Calculated properties

C40 TaGe2 / DFT-HSE06 / formation enthalpy -0.28 eV atom⁻¹
Co4In3Sn3 (space group P2/c) / DFT-HSE06 / D(E) averaged from about 0.4 eV below to about 0.4 eV above E_F 0.394 states/eV per atom
HfCo6Ge6 (space group P6/mmm) / r2SCAN+rVV10 / D(E) averaged from about 0.4 eV below to about 0.4 eV above E_F 0.567 states/eV per atom
CuZn2GaTe4 (space group I-42m) / DFT-HSE06 / calculated lowest direct band-gap energy E_dir 1.683 eV